Calculated properties

r²SCAN+rVV10 gives an O atom (in C4H11O3P; bonded to P, and to Si of the surface) of reacted BuPO3H2 (bonded to the surface, from which Cl came loose) on Si(100)-(2×1), with one Cl on each dimer atom (coverage 0.42 per nm²) (remark: other products may be lower) a bond length O-P of 1.55 Å, a bond length O-Si (to the surface) of 1.70 Å and a height above the adsorbate-free surface's top heavy atom of -0.2 Å.